Computed values

1. TaNbC2 (11-20) surface in P-6m2, 4.5 Å thick layer: DFT (LDA) mean distance to the nearest neighbour 2.084 Å, distance between the film's outermost nuclei 2.793 Å, shortest distance between two atoms 2.035 Å
2. NiAs-type NiBi (11-20) surface, 4.1 Å thick layer: DFT-PBEsol mean distance to the nearest neighbour 2.553 Å, distance between the film's outermost nuclei 2.599 Å, shortest distance between two atoms 2.553 Å
3. PbSnSSe (11-20) surface in R3m, 4.2 Å thick layer: DFT-PBEsol mean distance to the nearest neighbour 2.667 Å, distance between the film's outermost nuclei 2.096 Å, shortest distance between two atoms 2.606 Å
4. In5GaAs6 (010) surface in Cm, 19.4 Å thick layer: DFT-PBE mean distance to the nearest neighbour 2.600 Å, distance between the film's outermost nuclei 17.98 Å, shortest distance between two atoms 2.502 Å
5. GeSiO4 (010) surface in P21212, 7.0 Å thick layer: DFT-PBE mean distance to the nearest neighbour 1.721 Å, distance between the film's outermost nuclei 6.583 Å, shortest distance between two atoms 1.641 Å
6. InGa3P4 (11-20) surface in P3m1, 9.9 Å thick layer: DFT-PBE mean distance to the nearest neighbour 2.382 Å, distance between the film's outermost nuclei 8.769 Å, shortest distance between two atoms 2.311 Å
7. Ta2NbSi6 in C222, (001) surface, 19.8 Å film: DFT-PBE mean distance to the nearest neighbour 2.590 Å, distance between the film's outermost nuclei 17.79 Å, shortest distance between two atoms 2.544 Å
8. In2Ga2PAs3 (010) surface in Cm, 10.3 Å thick layer: DFT-PBEsol mean distance to the nearest neighbour 2.454 Å, distance between the film's outermost nuclei 9.055 Å, shortest distance between two atoms 2.344 Å